Calculated properties

Compound & Space group & Theory & Remark & Magnetic moment per atom [μB per atom] \\
\hline
TiTcB$_{4}$ & Immm, orthorhombic & r²SCAN & - & 0.00 \\
Pb$_{2}$MgWO$_{6}$ & R3, rhombohedral & HSE06 & - & 0.00 \\
Na$_{2}$MgSnTe$_{4}$ & I$\bar{4}$2m, tetragonal & r2SCAN+rVV10 & - & 0.00 \\
DyH$_{2}$ & Fm$\bar{3}$m, cubic & r²SCAN & 4f moments left out & 0.00 \\
Y$_{2}$PtCu & Fm$\bar{3}$m, cubic & r²SCAN & - & 0.00 \\
LiNbIrIn & F$\bar{4}$3m, cubic & r²SCAN & - & 0.00 \\
K$_{3}$Sn$_{2}$GeSb$_{3}$ & P3m1, trigonal & r2SCAN+rVV10 & - & 0.00 \\
Zr$_{3}$Ru$_{3}$SiP$_{2}$ & P$\bar{6}$2m, hexagonal & r²SCAN & - & 0.00 \\
ZrCuSiAs-type LaZnAsO & P4/nmm & HSE06 & - & 0.00 \\
CaZnGa & P$\bar{6}$m2, hexagonal & r²SCAN & - & 0.00 \\
Zr(BO3)F & Pmma & HSE06 & - & 0.00 \\
TlClO3 & R3m & r²SCAN & - & 0.00 \\
MgScO(BO$_{3}$) & P2$_{1}$/m, monoclinic & r²SCAN & - & 0.00 \\
TlSr$_{2}$F$_{2}$ & I4/mmm, tetragonal & r2SCAN+rVV10 & - & 0.00 \\
Ba$_{4}$Ge & Pm$\bar{3}$m, cubic & r²SCAN & - & 0.36 \\
BaGa$_{2}$H$_{2}$ & P$\bar{3}$m1, trigonal & r2SCAN+rVV10 & - & 0.00 \\
KVOBr$_{2}$ & P4/mmm, tetragonal & r2SCAN+rVV10 & the magnetic order is undecided & 0.40 \\
Li$_{4}$SrP$_{2}$ & P6$_{3}$/mmc, hexagonal & r²SCAN & - & 0.00 \\
K$_{6}$Au$_{2}$SiO$_{4}$ & F$\bar{4}$3m, cubic & r2SCAN+rVV10 & - & 0.00 \\
AcRhSi & P4/nmm, tetragonal & r²SCAN & - & 0.00 \\
MnCoAs & Pnma, orthorhombic & r²SCAN & - & 1.03 \\
LuPt & Pnma, orthorhombic & r²SCAN & - & 0.00 \\
PbBiO2I & Imma & HSE06 & - & 0.00 \\
BaSiN$_{2}$ & I$\bar{4}$2d, tetragonal & r²SCAN & - & 0.00 \\